Computed values

- CsKCa2Sb2 [P4mm, #99]: DFT-r2SCAN median energy of the optical transitions 3.779 eV
- Mn3FeCoGe3 [P6_322, #182]: DFT-PBEsol net magnetic moment 1.32 μB/atom
- VTiSe3Te [Cm, #8]: r2SCAN+D3(BJ) net magnetic moment 0.22 μB/atom
- NbIrSi [Pnma, #62], lattice parameters set to ZrIrSi values: DFT-r2SCAN elastic Debye temperature 396.6 K
- CoSb2-type iridium pernitride, -1.5% equibiaxial strain in (100): HSEsol computed smallest direct gap 1.786 eV
- EuNiSn3 [I4mm, #107]: PET-OMat-S (machine-learned potential) formation energy -0.46 eV/atom
- Ba6MoWO12 [R-3], +2% biaxial strain in the (10-10) plane: DD-PBE0 computed smallest direct gap 4.603 eV
- Ag2HfSe3 [C2/m, #12]: DFT-r2SCAN shortest distance from Hf to its first shell of neighbours 2.541 Å, longest distance from Hf to its first shell of neighbours 3.265 Å
- VMo2Se2Te4 [P3m1]: PBEsol+SOC largest spin moment on one atom 1.029 μB, largest orbital moment on one atom, in size 0.001 μB
- Cd2HfTiO6 [R3], +1.5% uniaxial strain along [0001]: DFT-HSE06 computed smallest direct gap 4.671 eV, energy relative to the unstrained cell 1.259 meV/atom, uniaxial stress, positive in tension 2.429 GPa
- Rh5Cu2 [Immm]: PET-OMat-S (machine-learned potential) volume 13.5 Å³/atom
- MgCoPt2B [P4/mmm]: DFT-PBEsol lowest optical phonon at the zone centre (negative if imaginary) 39.87 cm⁻¹
- NdPd2Pb2 [I4/mmm, #139]: DFT-r2SCAN (remark: not the ground state) volume 25.0 Å³/atom
- Pb2ZrO2Se2 [I4/mmm], +1% uniaxial strain along [110]: DFT-HSE06 computed smallest direct gap 2.183 eV, hole mass (harmonic mean over directions) 0.260 m_e, energy relative to the unstrained cell 1.365 meV/atom, uniaxial stress, positive in tension 2.130 GPa
- Al2SeSCl2 [Pm, #6]: PET-OMAD-S+D3(BJ) (machine-learned potential) formation energy -1.23 eV/atom
- Co4Pt5Cu [P4/mmm], +1% biaxial strain in the (001) plane: PBEsol+DMFT largest lasting moment of a d shell in the paramagnet 1.356 μB, largest instantaneous moment of a d shell 1.830 μB, mass enhancement of the quasiparticles 2.865
- Ga2Al2As3Sb [R3m, #160]: DFT-r2SCAN hole mass (harmonic mean over directions) 0.201 m_e, shear modulus (Hill average) 41.11 GPa, Young's modulus (Hill average) 102.3 GPa, elastic constant C11 126.8 GPa, elastic constant C12 38.85 GPa
- CdMn2SSe2 [Imm2, #44]: DFT-r2SCAN (remark: not the ground state) volume 25.6 Å³/atom
- Lu3O [P63/mcm]: TM density of states within about 0.2 eV of the Fermi level 0.905 states/eV per atom
- Ag6ZnGa [P-6m2]: DFT-PBEsol volume 16.1 Å³/atom
- SiTe2 [Pa-3], +0.8% uniaxial strain along [111]: OFR2 computed band gap 0.00 eV
- Sn2Sb2Te3S2 [Cm], -1.5% biaxial strain in the (100) plane: DFT-PBEsol volume 28.7 Å³/atom
- MoSn3S7Te [P3m1, #156]: r2SCAN+rVV10 formation energy -0.46 eV/atom
- Sc5In2N7 [C2/m], C2/m order with 48% unlike pairs: r2SCAN+rVV10 (remark: doubtful: it includes the strain energy of another functional's geometry) formation energy -1.62 eV/atom
- VNi5 [Cmmm, #65], under uniaxial strain of -3% in the [001] direction: AM05 computed band gap 0.00 eV
- ZrHfSnSe6 [P3m1, #156]: r2SCAN+rVV10 formation energy -1.19 eV/atom
- Hf2CrAg [P4/mmm, #123]: DFT-PBEsol formation energy 0.00 eV/atom
- MgPd5Cd2 [I4/mmm, #139]: GAM (remark: doubtful: it relaxed to a cell whose proportions differ from the given one's by over 8%) density of states within about 0.2 eV of the Fermi level 0.323 states/eV per atom
- Cs2UO4 (cesium uranate) [I4/mmm, #139], +0.75% equibiaxial strain in (001): r2SCAN+D3(BJ) (remark: without LO-TO splitting) highest zone-center phonon frequency 675 cm-1
- Ru3PtNiAl5 [P4mm, #99]: DFT-r2SCAN density 8.724 g/cm³, mean distance to the nearest neighbour 2.553 Å, lattice constant a 3.004 Å, lattice constant c 14.60 Å, mean distance from the Pt site to its 8 nearest neighbours 2.669 Å
- TiMoP2 [P6_3/mmc, #194]: PET-OMat-S (machine-learned potential) (remark: without LO-TO splitting) highest zone-center phonon frequency 419 cm-1
- C12H4Sb2Se2 [P-1, #2]: r2SCAN+rVV10 formation energy 0.44 eV/atom